Task: estimate the GGA-PBEsol result for CaSrNF (space group R3m, No. 160) (remark: doubtful).
Answer: hole mass (harmonic mean over directions) 3.971 m_e

Q: What does r²SCAN give for Ba₂HfZrO₆ (space group P4/mmm, No. 123) (-0.8% biaxial strain in the (001) plane)?
A: The strain normal to the (001) plane is 0.428 %.